compound & space group & case & method & result \\
\hline
LaRh2SiAs & I4mm & - & PET-OMAD-S (machine-learned potential) & average volume per atom 18 Å³ per atom \\
lithium copper titanium telluride LiCu3TiTe4 & P-43m & - & r²SCAN & static dielectric constant ε0 10 \\
silicon ditelluride & Ibam & at 6 GPa & optB86b-vdW & average volume per atom 26 Å³ per atom \\
ScZrN & P3m1 & - & r2SCAN-L & average volume per atom 16 Å³ per atom \\